Simulation summary

Formula  Space group  Case  Theory  Result
MgZr2C  P63/mmc  (10-11) surface, ending in Mg over Zr and C  r²SCAN  work function 3.66 eV
GaAlO3 (10-11) surface  R32, rhombohedral  terminated by O over Ga, O and Ga, from the bulk band edges  r²SCAN  electron affinity 3.46 eV